Simulation summary

Calculations on Li3Cu2Ge2 (R-3m) with r²SCAN yield an EFG tensor eigenvalue V_zz for Cu of 3.51 ×10²¹ V/m², a η_Q(Cu) of 0.00, a magnitude of the Cu quadrupole coupling constant of 18.7 MHz, a position of the highest-frequency peak in the copper NQR spectrum of 9.33 MHz, an EFG tensor eigenvalue V_zz for Ge of 12.7 ×10²¹ V/m² and a η_Q(Ge) of 0.00.